compound	symmetry	system	functional	work function [eV]
Y2Cu6Al	P-3m1	(11-20) surface, 10.7 Å film	BLYP	3.46